Calculated properties

PBEsol ΔSCF on r²SCAN geometries predicts that the magnesium–silicon complex (Mg_B–Si_B) in h-BN in P6_3/mmc, #194 (at the measured lattice, charge 0, atom: Si with 4 N at 1.61 to 2.00 Å, part of the defect) (remark: such values missed their lab check; the frozen core may make Si's shifts 10 to 20% too large) has a Si 2p XPS chemical shift vs. Si on the B site (q = +1) of -1.45 eV.